* PdCuH (P4/mmm), (101) surface, another cut: r2SCAN+rVV10 surface energy γ 1.38 J m⁻²
* cubic zirconium carbide(100): DFT (PBE) surface energy γ 1.59 J m⁻²; vs experiment: ZrC (Fm-3m): mean surface energy = 0.9 J/m²
* tetragonal lead titanate(100) (#99): r2SCAN+rVV10 surface energy γ 1.05 J m⁻²
* Ba<sub>3</sub>MgS<sub>3</sub>Cl<sub>2</sub>(21-31) (#193): r2SCAN+rVV10 (remark: perhaps lowered by a distortion) surface energy γ 0.53 J m⁻²